Computed values

At the PBEsol level, TaVC$_2$ [Pmmn] shows a N(E) within ~0.2 eV of E$_F$ of 0.454 states/eV per atom, a polycrystalline shear modulus in the Voigt-Reuss-Hill approximation of 214.9 GPa, a polycrystalline Young's modulus (Hill) of 528.5 GPa, a polycrystalline Poisson's ratio ν (Hill average) of 0.229, a v$_L$ (polycrystal) of 7.567 km s⁻¹ and an isotropic aggregate V$_S$ of 4.484 km s⁻¹. According to r2SCAN, Zr2Ag3Ge [Pmm2] has a N(E) within ~0.2 eV of E$_F$ of 0.385 states/eV per atom. At the r2SCAN level, LaPtNiSi [R3m] (on the lattice of LaPtNiAl) shows a N(E) within ~0.2 eV of E$_F$ of 0.450 states/eV per atom, a mean Fermi speed of 6.022 10⁵ m/s, a direction-averaged ω$_p$ of 4.942 eV, a bare in-plane plasma frequency ω$_p$,ab of 5.629 eV, a Drude plasma energy ħω_p along the c axis of 3.146 eV and a directionally averaged resistivity–mean free path product of 13.27 10⁻¹⁶ Ω m². At the WC level, Au$_2$AgIn [P4/mmm] shows a N(E) within ~0.2 eV of E$_F$ of 0.354 states/eV per atom and a mean Fermi speed of 10.10 10⁵ m/s. At the r2SCAN level, BaMg$_2$Cu$_2$ [I4/mmm] shows a N(E) within ~0.2 eV of E$_F$ of 0.523 states/eV per atom, a direction-averaged ω$_p$ of 4.927 eV, a bare in-plane plasma frequency ω$_p$,ab of 4.940 eV, a Drude plasma energy ħω_p along the c axis of 4.902 eV, a directionally averaged resistivity–mean free path product of 13.92 10⁻¹⁶ Ω m² and an in-plane ρλ product of 13.79 10⁻¹⁶ Ω m². According to LDA, GaCoF6 [R-3] has a N(E) within ~0.2 eV of E$_F$ of 0.920 states/eV per atom, a spin polarisation near the Fermi level of -99.93 % and a largest on-site spin moment of 3.084 μ_B. At the HSE06 level, AuPd$_2$In [P4/mmm] shows a N(E) within ~0.2 eV of E$_F$ of 0.162 states/eV per atom and a mean Fermi speed of 7.313 10⁵ m/s. At the r2SCAN level, Ba$_2$PdCu [Amm2] shows a N(E) within ~0.2 eV of E$_F$ of 0.639 states/eV per atom, a mean Fermi speed of 4.233 10⁵ m/s, a polycrystalline shear modulus in the Voigt-Reuss-Hill approximation of 12.55 GPa, a polycrystalline Young's modulus (Hill) of 32.14 GPa, a polycrystalline Poisson's ratio ν (Hill average) of 0.280 and a v$_L$ (polycrystal) of 2.653 km s⁻¹. At the LAK level, Ga3AlAs2N2 [Cmm2] shows a N(E) within ~0.2 eV of E$_F$ of 0.071 states/eV per atom. According to r2SCAN, V$_3$AgCu [I4mm] has a N(E) within ~0.2 eV of E$_F$ of 0.787 states/eV per atom, a direction-averaged ω$_p$ of 3.748 eV, a bare in-plane plasma frequency ω$_p$,ab of 3.969 eV, a Drude plasma energy ħω_p along the c axis of 3.261 eV, a directionally averaged resistivity–mean free path product of 10.82 10⁻¹⁶ Ω m² and an in-plane ρλ product of 9.562 10⁻¹⁶ Ω m². According to MS2, Pd$_2$Cu [I4/mmm] has a N(E) within ~0.2 eV of E$_F$ of 1.122 states/eV per atom and a mean Fermi speed of 3.371 10⁵ m/s. At the HSE06 level, Hf$_2$NbC$_3$ [P$\bar{3}$m1] (+1.6% uniaxial strain along [0001]) shows a N(E) within ~0.2 eV of E$_F$ of 0.204 states/eV per atom, a total energy per atom referenced to zero strain of 4.691 meV per atom and a σ$_{uniaxial}$ (tensile > 0) of 7.822 GPa. According to HSE06, Zr$_2$AlN [R$\bar{3}$m] has a N(E) within ~0.2 eV of E$_F$ of 0.307 states/eV per atom and a mean Fermi speed of 5.672 10⁵ m/s. At the PBEsol level, HfMnAuRh [F$\bar{4}$3m] (on the lattice of HfMnRuRh) shows a N(E) within ~0.2 eV of E$_F$ of 0.751 states/eV per atom, a mean Fermi speed of 4.997 10⁵ m/s, a spin polarisation near the Fermi level of -22.71 % and a largest on-site spin moment of 3.673 μ_B. According to HSE06, CuZrGe [I4/mmm] (on the lattice of CuTiGe) has a N(E) within ~0.2 eV of E$_F$ of 0.225 states/eV per atom. According to rVV10, BAl3N3Sb [P3m1] has a N(E) within ~0.2 eV of E$_F$ of 0.163 states/eV per atom, a C$_{11}$ of 220.8 GPa, a C$_{12}$ of 67.51 GPa, a C$_{13}$ of 13.43 GPa, a C$_{33}$ of 81.69 GPa and a C$_{44}$ of -11.57 GPa. At the LDA level, Ta$_3$Sb [Pm$\bar{3}$m] (remark: doubtful) shows a N(E) within ~0.2 eV of E$_F$ of 0.313 states/eV per atom and a mean Fermi speed of 3.951 10⁵ m/s. At the HSE06 level, BaIr [R$\bar{3}$m] (at 8 GPa) shows a N(E) within ~0.2 eV of E$_F$ of 0.418 states/eV per atom and a largest on-site spin moment of 0.082 μ_B. According to HSE06, rock-salt InP [Fm-3m] has a N(E) within ~0.2 eV of E$_F$ of 0.444 states/eV per atom and a mean Fermi speed of 7.549 10⁵ m/s. At the LDA level, BaIn$_2$Ga$_2$ [I4/mmm] shows a N(E) within ~0.2 eV of E$_F$ of 0.227 states/eV per atom. According to r²SCAN+SOC, NbCuNi6 [Cmmm] (-3% biaxial strain in the (001) plane, other dimensions held) has a N(E) within ~0.2 eV of E$_F$ of 0.897 states/eV per atom, a total energy per atom referenced to zero strain of 33.96 meV per atom and a mean in-plane normal stress in the tension-positive convention of -17.42 GPa. At the HSE06 level, B3N2As [P3m1] shows a N(E) within ~0.2 eV of E$_F$ of 0.055 states/eV per atom. According to mBEEF, MgZrAuAg [F$\bar{4}$3m] has a N(E) within ~0.2 eV of E$_F$ of 0.437 states/eV per atom and a mean Fermi speed of 5.325 10⁵ m/s. At the r²SCAN+rVV10 level, CoIn [Pm$\bar{3}$m] (on the lattice of RhIn) shows a N(E) within ~0.2 eV of E$_F$ of 0.844 states/eV per atom, a mean Fermi speed of 4.209 10⁵ m/s, a spin polarisation near the Fermi level of -57.27 % and a largest on-site spin moment of 1.193 μ_B. At the vdW-DF3-opt2 level, TaNbNi [Ima2] shows a N(E) within ~0.2 eV of E$_F$ of 1.117 states/eV per atom. According to vdW-DF-C09, ordered Sn$_{0.375}$Ge$_{0.625}$ [P$\bar{4}$m2] has a N(E) within ~0.2 eV of E$_F$ of 0.053 states/eV per atom. According to LDA, TaIrRhZn [I$\bar{4}$m2] has a N(E) within ~0.2 eV of E$_F$ of 0.297 states/eV per atom and a mean Fermi speed of 7.114 10⁵ m/s. According to PBEsol, AgCuZnGeTe$_4$ [I$\bar{4}$] (-0.75% biaxial strain in the (001) plane) has a N(E) within ~0.2 eV of E$_F$ of 0.120 states/eV per atom, a total energy per atom referenced to zero strain of 0.520 meV per atom and a mean in-plane normal stress in the tension-positive convention of -0.412 GPa. At the mBEEF level, SrCaZn [P4/nmm] shows a N(E) within ~0.2 eV of E$_F$ of 1.000 states/eV per atom. At the r²SCAN+SOC level, hexagonal HfB$_2$ shows a N(E) within ~0.2 eV of E$_F$ of 0.096 states/eV per atom. According to PBEsol, Zr$_3$N [P6$_3$22] has a N(E) within ~0.2 eV of E$_F$ of 0.692 states/eV per atom. At the AM05 level, NbCu2Pt [P4/mmm] (on the lattice of NbRu2Pt) shows a N(E) within ~0.2 eV of E$_F$ of 1.476 states/eV per atom and a mean Fermi speed of 2.360 10⁵ m/s.